Simulation summary

r²SCAN gives the (111) face of La₂MgO₄ (Pbcm) an IP of 5.1 eV.

an independent-particle absorption spectrum (r²SCAN, shifted to G0W0's gap) predicts that Ca₃LiMg₅P₅S (P3m1) has a calculated optical absorption edge minus bandgap of 0.91 eV, a birefringence at a wavelength of 589 nm of 0.036 and a n(589 nm) of 2.57.

r²SCAN predicts that DyNi₃OP₃Th (P4/nmm) (remark: 4f moments left out) has a magnetization M of 0.0 μB/atom.

r²SCAN gives the (112) face of Be₂CoNi (P4/mmm) (no spin) a workfunction of 4.6 eV.

r²SCAN with the coupling to phonons gives SSc₄Se₃ (Cmmm) (spin-orbit: if heavy) a γ (r2SCAN, with SOC correction if any) of 14.45 mJ/(mol K²).

r²SCAN predicts that BO₃Ru (R3̄c) has a bulk modulus B of 229 GPa.

r²SCAN predicts that Be2GeO4 (I-42d) (temperature: 300) has a largest eigenvalue of κ_lat (r2SCAN, phonon BTE, T = 300 K) of 49.61 W m⁻¹ K⁻¹, a lattice contribution to the thermal conductivity at room temperature (directional average, single isotope per element, r2SCAN + BTE) of 53.40 W m⁻¹ K⁻¹, a four-phonon scattering fraction for heat-carrying modes at room temperature from the Boltzmann transport equation with r2SCAN of 2.0 %, a Λ_50 at room temperature (phonon BTE, r2SCAN) of 122.2 nm, a BTE-calculated LTC along the a axis at room temperature using r2SCAN of 49.61 W m⁻¹ K⁻¹ and a r2SCAN lattice thermal conductivity κ_L in the b direction at room temperature from the phonon Boltzmann equation of 49.61 W m⁻¹ K⁻¹.

r²SCAN+rVV10 predicts that ordered Hg₀.₅Cd₀.₅S₂ (P2₁/c) has a magnetization M of 0.0 μB/atom.

r²SCAN predicts that AlRu₄Si₃ (Im3̄m) has a magnetization M of 0.0 μB/atom.

r²SCAN predicts that the (110) surface of CuBe2AlS4 (I-4) has a surface energy σ of 1.1 J m⁻².

r²SCAN gives B₄HfMn (Cmmm) a cell volume per atom of 9 Å^3/atom.

r²SCAN with spin-orbit coupling gives Bi₂Te₃ (R3̄m) a signed inversion gap at the r2SCAN level (positive if normal, negative if inverted) of -0.46 eV.

r²SCAN predicts that BiRu₂Y₅ (I4/mcm) has an intermediate principal plasma energy normalized to the largest of 0.87, a flat-surface absorptance averaged over the solar spectrum of 45 %, a luminous transmittance in daylight (10 nm film) of 25 %, a plasmonic quality factor −ε_1/ε_2 at 633 nm of 0.00, a spectral reflectance at 633 nm of 53 % and a reflectance difference between polarizations at 633 nm of 5 points.

r²SCAN+rVV10 predicts that Cs₄SiTe₄ (P4̄3n) (temperature: 300) has a c-axis κ_lat at room temperature from first-principles Boltzmann transport (r²SCAN) of 0.38 W m⁻¹ K⁻¹.

r²SCAN with independent particles and G0W0's gap, at long wavelengths gives Al₂Te₄Zn (I4̄2m) (gap: G0W0, wavelength: 193, thickness: 500) a static refractive index in the independent-particle approximation of 2.60 and an independent-particle birefringence Δn in the long-wavelength limit of 0.021.

HSE predicts that anti-bixbyite Be₃P₂ has a highest Γ-point phonon frequency without LO–TO splitting (HSE06) of 648 1/cm, a band strength A of the most intense infrared absorption with the HSE06 hybrid functional of 2499 km/mol per formula unit, a HSE06 total integrated infrared absorption intensity per unit volume of 72.65 km/mol per Å³, a HSE06 intensity of the strongest IR band as a share of the total IR intensity of 52 % and a position of the strongest IR peak (HSE06) of 445 1/cm.